[r²SCAN with HSE06 band edges] Ga3AlP4 (space group I-42m), interstitial H atom, under the most favorable growth conditions for the defect: defect formation energy at the valence band maximum (q = +1) = 1.02 eV, defect formation energy at the valence band maximum (q = -1) = 3.55 eV
[r²SCAN with HSE06 band edges] Sr3Ta6Si4O26 (space group P-62m), Ta vacancy, in the growth that favours it most (remark: further charges may be stable): defect formation energy at the valence band maximum (q = +3) = 3.13 eV, defect formation energy at the valence band maximum (q = +2) = 4.18 eV, defect formation energy at the valence band maximum (q = +1) = 6.53 eV, defect formation energy at the valence band maximum (q = 0) = 7.53 eV, defect formation energy at the valence band maximum (q = -1) = 9.80 eV, defect formation energy at the valence band maximum (q = -2) = 12.09 eV
[r²SCAN+rVV10 with HSE06 band edges] Ga4SbAs3 (space group P-43m), substitutional vanadium impurity at the Ga site, under the most favorable growth conditions for the defect: defect formation energy at the valence band maximum (q = +1) = 1.90 eV, defect formation energy at the valence band maximum (q = 0) = 1.38 eV, defect formation energy at the valence band maximum (q = -1) = 2.27 eV, defect formation energy at the valence band maximum (q = -2) = 3.96 eV
[r²SCAN+rVV10 with HSE06 band edges] 2H-tungsten diselenide, interstitial Mg atom, under the most favorable growth conditions for the defect (remark: further charges may be stable): defect formation energy at the valence band maximum (q = +2) = 1.37 eV, defect formation energy at the valence band maximum (q = +1) = 2.56 eV, defect formation energy at the valence band maximum (q = 0) = 3.97 eV
[r²SCAN with HSE06 band edges] KScO2 (space group R-3m), substitutional Zr impurity at the Sc site, under the most favorable growth conditions for the defect (remark: further charges may be stable): defect formation energy at the valence band maximum (q = +1) = -3.88 eV, defect formation energy at the valence band maximum (q = 0) = 0.81 eV
[r²SCAN with HSE06 band edges] CuSCN (copper(I) thiocyanate) (space group P6_3mc), N antisite on the S site, host decomposition products as atomic reservoirs: defect formation energy at the valence band maximum (q = 0) = 0.65 eV, defect formation energy at the valence band maximum (q = -1) = 1.61 eV
[r²SCAN with HSE06 band edges] AgCd2AlO4 (space group I-42m), Cd antisite on the Al site, host decomposition products as atomic reservoirs: defect formation energy at the valence band maximum (q = 0) = 2.11 eV, defect formation energy at the valence band maximum (q = -1) = 3.19 eV
[r²SCAN with HSE06 band edges] CaSi(BO3)2 (space group R-3), B antisite on the Si site, under the most favorable growth conditions for the defect (remark: further charges may be stable): defect formation energy at the valence band maximum (q = +3) = -0.39 eV, defect formation energy at the valence band maximum (q = +2) = 0.12 eV, defect formation energy at the valence band maximum (q = +1) = 1.68 eV, defect formation energy at the valence band maximum (q = 0) = 3.92 eV, defect formation energy at the valence band maximum (q = -1) = 5.98 eV
[r²SCAN with HSE06 band edges] CuAuGa2O4 (space group P-6m2), Au antisite on the Cu site, under the most favorable growth conditions for the defect: defect formation energy at the valence band maximum (q = 0) = 0.31 eV
[r²SCAN with HSE06 band edges] Na3Cd2AsO6 (space group C2/m), O self-interstitial, under the most favorable growth conditions for the defect: defect formation energy at the valence band maximum (q = +1) = 1.70 eV, defect formation energy at the valence band maximum (q = 0) = 2.70 eV, defect formation energy at the valence band maximum (q = -1) = 5.39 eV, defect formation energy at the valence band maximum (q = -2) = 8.58 eV
[r²SCAN with HSE06 band edges] Na5Nd4Si4O16F (space group I-4), substitutional P impurity at the Si site, under the most favorable growth conditions for the defect: defect formation energy at the valence band maximum (q = +1) = -3.75 eV, defect formation energy at the valence band maximum (q = -1) = 7.29 eV
[r²SCAN with HSE06 band edges] Cu2ZnSiSe4 (copper zinc silicon selenide) (space group Pmn2_1), Zn antisite on the Cu site, under the most favorable growth conditions for the defect: defect formation energy at the valence band maximum (q = +1) = -0.03 eV, defect formation energy at the valence band maximum (q = 0) = 1.63 eV, defect formation energy at the valence band maximum (q = -1) = 3.65 eV
[r²SCAN with HSE06 band edges] Sr2CaO3 (space group P-3m1), Sr on Ca's site, in the growth that favours it most: defect formation energy at the valence band maximum (q = 0) = -0.03 eV
[r²SCAN with HSE06 band edges] Si (silicon), interstitial P atom, under the most favorable growth conditions for the defect: defect formation energy at the valence band maximum (q = +1) = 3.02 eV, defect formation energy at the valence band maximum (q = 0) = 3.62 eV, defect formation energy at the valence band maximum (q = -1) = 4.39 eV
[r²SCAN+rVV10 with HSE06 band edges] Hg4BeSe5 (space group I-4), F on Se's site, site 8g at 0.08 0.82 0.79, in the growth that favours it most: defect formation energy at the valence band maximum (q = +1) = 0.80 eV, defect formation energy at the valence band maximum (q = 0) = 1.41 eV, defect formation energy at the valence band maximum (q = -1) = 2.46 eV
[r²SCAN with HSE06 band edges] Ag2BeGeS4 (space group I-4), substitutional F impurity at the S site, under the most favorable growth conditions for the defect: defect formation energy at the valence band maximum (q = +1) = 0.86 eV, defect formation energy at the valence band maximum (q = 0) = 1.92 eV, defect formation energy at the valence band maximum (q = -1) = 3.11 eV